Calculated properties

When Pb3LaTa3O12 in R3m (+1% uniaxial strain along [0001]) is calculated with PBE, the calculated energy gap is 3.12 eV.